First-principles data

BaLaIr (space group R-3m)
functional: r2SCAN+rVV10
CIELAB lightness: 66
colour parameter a*: 2
b* value: -3
CIE 1976 a,b chroma: 4